Relaxed structures from a DFT study of CH2OH adsorbed on Mo(110) precovered with 7.1 CO per nm²

They can include metastable forms and reference structures, such as a clean host or a free molecule. Learned potentials proposed many of the starting structures, and made any amorphous part.

A slab (C9H3Mo64O9), relaxed in rev-vdW-DF2 with the first 32 atoms held:
85
Lattice="10.9074 0 0 -3.6358 10.2836 0 0 0 22.5" pbc="T T F"
Mo 0 0 6
Mo 2.727 0 6
Mo 5.454 0 6
Mo 8.181 0 6
Mo -0.909 2.571 6
Mo 1.818 2.571 6
Mo 4.545 2.571 6
Mo 7.272 2.571 6
Mo -1.818 5.142 6
Mo 0.909 5.142 6
Mo 3.636 5.142 6
Mo 6.363 5.142 6
Mo -2.727 7.713 6
Mo 0 7.713 6
Mo 2.727 7.713 6
Mo 5.454 7.713 6
Mo 0.909 1.285 8.226
Mo 3.636 1.285 8.226
Mo 6.363 1.285 8.226
Mo 9.089 1.285 8.226
Mo 0 3.856 8.226
Mo 2.727 3.856 8.226
Mo 5.454 3.856 8.226
Mo 8.181 3.856 8.226
Mo -0.909 6.427 8.226
Mo 1.818 6.427 8.226
Mo 4.545 6.427 8.226
Mo 7.272 6.427 8.226
Mo -1.818 8.998 8.226
Mo 0.909 8.998 8.226
Mo 3.636 8.998 8.226
Mo 6.363 8.998 8.226
Mo 5.474 0.003 10.445
Mo 8.203 0.028 10.445
Mo 0.921 5.133 10.437
Mo 6.345 5.127 10.435
Mo 5.451 7.714 10.431
Mo -3.615 10.259 10.431
Mo 2.739 0.002 10.466
Mo 1.828 2.586 10.453
Mo 4.544 2.571 10.483
Mo 7.271 2.58 10.458
Mo 9.999 2.555 10.459
Mo 3.603 5.131 10.463
Mo -1.796 5.165 10.451
Mo -0.005 7.705 10.474
Mo 2.729 7.723 10.465
Mo 8.172 7.731 10.467
Mo 0.933 1.274 12.646
Mo 6.402 1.254 12.648
Mo 9.105 1.257 12.594
Mo 5.423 3.863 12.63
Mo -0.892 6.406 12.599
Mo 1.791 6.415 12.642
Mo 3.659 1.329 12.653
Mo -0.007 3.841 12.674
Mo 8.13 3.789 12.692
Mo 2.75 3.861 12.697
Mo 4.596 6.429 12.672
Mo 7.295 6.478 12.685
Mo 3.612 8.937 12.708
Mo -1.793 9.004 12.71
Mo 6.324 9.027 12.681
Mo 0.892 9.061 12.702
C 7.274 2.696 14.129
C 8.158 7.553 14.122
C 2.777 7.757 14.1
C -0.675 4.607 14.421
C 5.555 9.695 14.439
C 3.853 3.081 14.548
C 5.385 5.931 14.458
C 0.308 9.741 14.514
C 0.584 1.709 14.603
O 2.256 6.899 14.843
O 6.722 1.905 14.898
O 2.718 3.918 14.9
O -2.193 8.322 14.906
H 3.684 2.085 15.001
H 4.784 3.475 14.99
H 2.999 4.789 15.262
O -0.915 4.977 15.506
O 5.282 10.007 15.532
O 5.612 5.697 15.586
O 0.117 10.042 15.626
O 0.451 1.853 15.746

A slab (C9H3Mo64O9), relaxed in rev-vdW-DF2 with the first 32 atoms held:
85
Lattice="10.9074 0 0 -3.6358 10.2836 0 0 0 22.5" pbc="T T F"
Mo 0 0 6
Mo 2.727 0 6
Mo 5.454 0 6
Mo 8.181 0 6
Mo -0.909 2.571 6
Mo 1.818 2.571 6
Mo 4.545 2.571 6
Mo 7.272 2.571 6
Mo -1.818 5.142 6
Mo 0.909 5.142 6
Mo 3.636 5.142 6
Mo 6.363 5.142 6
Mo -2.727 7.713 6
Mo 0 7.713 6
Mo 2.727 7.713 6
Mo 5.454 7.713 6
Mo 0.909 1.285 8.226
Mo 3.636 1.285 8.226
Mo 6.363 1.285 8.226
Mo 9.089 1.285 8.226
Mo 0 3.856 8.226
Mo 2.727 3.856 8.226
Mo 5.454 3.856 8.226
Mo 8.181 3.856 8.226
Mo -0.909 6.427 8.226
Mo 1.818 6.427 8.226
Mo 4.545 6.427 8.226
Mo 7.272 6.427 8.226
Mo -1.818 8.998 8.226
Mo 0.909 8.998 8.226
Mo 3.636 8.998 8.226
Mo 6.363 8.998 8.226
Mo 8.211 0.022 10.436
Mo 7.248 2.554 10.418
Mo -1.8 5.162 10.416
Mo 5.448 7.718 10.44
Mo -3.619 10.265 10.435
Mo 2.744 0.009 10.468
Mo -0.908 2.587 10.508
Mo 1.83 2.577 10.454
Mo 4.538 2.583 10.478
Mo 0.909 5.129 10.452
Mo 3.609 5.128 10.465
Mo 6.375 5.147 10.507
Mo 0.007 7.707 10.457
Mo 2.733 7.724 10.464
Mo 8.178 7.71 10.47
Mo 1.83 10.281 10.454
Mo 9.066 1.248 12.597
Mo 3.646 1.314 12.65
Mo 6.395 1.269 12.6
Mo -0.01 3.824 12.598
Mo -0.903 6.41 12.627
Mo 1.796 6.403 12.631
Mo 7.273 6.418 12.617
Mo 0.937 1.285 12.667
Mo 5.406 3.833 12.652
Mo 2.742 3.862 12.688
Mo 4.6 6.448 12.689
Mo 3.603 8.934 12.698
Mo -1.819 8.961 12.705
Mo 6.351 9.02 12.681
Mo 0.899 9.059 12.715
Mo 8.161 3.839 12.799
C 9.11 4.998 14.144
C 2.76 7.748 14.086
C 7.267 2.664 14.173
C 0.286 2.042 14.424
C 5.535 5.985 14.415
C 5.415 9.672 14.369
C 0.234 9.712 14.51
C 3.832 3.117 14.562
C -2.643 9.173 14.553
O 2.247 6.891 14.839
O 2.676 3.937 14.89
H 3.667 2.121 15.015
H 4.75 3.528 15.019
O -1.277 5.648 15.025
O 6.809 2.049 15.107
H 2.929 4.828 15.225
O -0.001 2.39 15.504
O 5.912 5.792 15.513
O 5.106 9.966 15.462
O 0.067 10.013 15.628
O -2.861 9.222 15.696

A slab (C9H3Mo64O9), relaxed in rev-vdW-DF2 with the first 32 atoms held:
85
Lattice="10.9074 0 0 -3.6358 10.2836 0 0 0 22.5" pbc="T T F"
Mo 0 0 6
Mo 2.727 0 6
Mo 5.454 0 6
Mo 8.181 0 6
Mo -0.909 2.571 6
Mo 1.818 2.571 6
Mo 4.545 2.571 6
Mo 7.272 2.571 6
Mo -1.818 5.142 6
Mo 0.909 5.142 6
Mo 3.636 5.142 6
Mo 6.363 5.142 6
Mo -2.727 7.713 6
Mo 0 7.713 6
Mo 2.727 7.713 6
Mo 5.454 7.713 6
Mo 0.909 1.285 8.226
Mo 3.636 1.285 8.226
Mo 6.363 1.285 8.226
Mo 9.089 1.285 8.226
Mo 0 3.856 8.226
Mo 2.727 3.856 8.226
Mo 5.454 3.856 8.226
Mo 8.181 3.856 8.226
Mo -0.909 6.427 8.226
Mo 1.818 6.427 8.226
Mo 4.545 6.427 8.226
Mo 7.272 6.427 8.226
Mo -1.818 8.998 8.226
Mo 0.909 8.998 8.226
Mo 3.636 8.998 8.226
Mo 6.363 8.998 8.226
Mo 8.216 0.028 10.438
Mo 1.838 2.577 10.444
Mo 7.255 2.554 10.416
Mo 0.916 5.131 10.448
Mo -1.814 5.173 10.441
Mo 5.46 7.714 10.437
Mo -3.61 10.264 10.435
Mo 5.466 0.005 10.456
Mo -0.908 2.587 10.502
Mo 4.525 2.572 10.478
Mo 3.599 5.138 10.464
Mo 6.348 5.108 10.466
Mo -0.001 7.706 10.47
Mo 2.732 7.726 10.466
Mo 8.168 7.724 10.481
Mo -0.901 10.281 10.468
Mo 0.926 1.265 12.646
Mo 6.404 1.28 12.598
Mo 9.076 1.259 12.6
Mo 0.027 3.829 12.594
Mo 5.44 3.873 12.62
Mo -0.871 6.407 12.605
Mo 1.779 6.416 12.639
Mo 3.65 1.345 12.66
Mo 2.745 3.844 12.695
Mo 4.592 6.426 12.674
Mo 7.291 6.516 12.736
Mo 3.612 8.937 12.709
Mo -1.791 9.016 12.718
Mo 6.312 9.032 12.68
Mo 0.896 9.076 12.704
Mo 8.177 3.856 12.775
C 2.754 7.765 14.092
C 7.234 2.728 14.156
C -1.625 4.777 14.205
C 8.005 7.714 14.153
C 5.328 5.819 14.446
C 5.519 9.673 14.437
C 0.322 1.854 14.488
C 0.304 9.72 14.526
C 3.69 3 14.609
O 2.243 6.897 14.834
O 2.585 3.905 14.885
O -2.307 8.453 14.933
H 3.45 2.027 15.075
O 6.777 2.129 15.101
H 4.62 3.372 15.061
O -1.102 5.177 15.201
H 2.889 4.754 15.277
O 5.236 9.966 15.534
O 0.052 2.13 15.587
O 5.543 5.543 15.569
O 0.113 9.998 15.643

A slab (C9H3Mo64O9), relaxed in rev-vdW-DF2 with the first 32 atoms held:
85
Lattice="10.9074 0 0 -3.6358 10.2836 0 0 0 22.5" pbc="T T F"
Mo 0 0 6
Mo 2.727 0 6
Mo 5.454 0 6
Mo 8.181 0 6
Mo -0.909 2.571 6
Mo 1.818 2.571 6
Mo 4.545 2.571 6
Mo 7.272 2.571 6
Mo -1.818 5.142 6
Mo 0.909 5.142 6
Mo 3.636 5.142 6
Mo 6.363 5.142 6
Mo -2.727 7.713 6
Mo 0 7.713 6
Mo 2.727 7.713 6
Mo 5.454 7.713 6
Mo 0.909 1.285 8.226
Mo 3.636 1.285 8.226
Mo 6.363 1.285 8.226
Mo 9.089 1.285 8.226
Mo 0 3.856 8.226
Mo 2.727 3.856 8.226
Mo 5.454 3.856 8.226
Mo 8.181 3.856 8.226
Mo -0.909 6.427 8.226
Mo 1.818 6.427 8.226
Mo 4.545 6.427 8.226
Mo 7.272 6.427 8.226
Mo -1.818 8.998 8.226
Mo 0.909 8.998 8.226
Mo 3.636 8.998 8.226
Mo 6.363 8.998 8.226
Mo -0.004 0.015 10.42
Mo 9.073 5.125 10.419
Mo 0.025 7.722 10.425
Mo 5.439 7.699 10.421
Mo -0.941 10.268 10.441
Mo 5.459 0.018 10.478
Mo 8.18 0.004 10.493
Mo -0.894 2.562 10.479
Mo 1.833 2.577 10.461
Mo 4.556 2.571 10.451
Mo 7.266 2.566 10.463
Mo 3.621 5.13 10.473
Mo 6.36 5.149 10.466
Mo 0.876 5.158 10.487
Mo -2.715 7.689 10.506
Mo 2.742 7.717 10.452
Mo 6.351 1.185 12.65
Mo 0.019 3.874 12.607
Mo 2.709 3.866 12.605
Mo 8.181 3.855 12.613
Mo 7.286 6.449 12.614
Mo -1.813 8.996 12.615
Mo 0.896 8.966 12.595
Mo 6.371 9.01 12.616
Mo 3.671 1.349 12.684
Mo 9.096 1.268 12.707
Mo 5.472 3.832 12.651
Mo 1.844 6.393 12.716
Mo 4.558 6.461 12.687
Mo 3.653 9.036 12.657
Mo 0.923 1.296 12.756
Mo -0.907 6.421 12.853
C 4.61 2.367 14.119
C 9.048 5.225 14.153
C 0.06 7.598 14.186
C 2.007 0.459 14.313
C 0.046 2.161 14.366
C 2.575 5.604 14.436
C 5.529 6.11 14.432
C 7.126 0.274 14.57
C 6.573 9.056 14.627
O 8.295 1.121 14.771
H 3.762 9.487 14.818
O 5.199 3.111 14.9
O 8.509 4.483 14.955
O 0.562 8.262 15.066
H 6.343 0.542 15.299
O 2.264 0.16 15.424
O -0.248 2.452 15.471
O 2.765 5.21 15.523
O 5.939 6.004 15.52
H 8.819 0.949 15.584
O 6.63 9.14 15.785
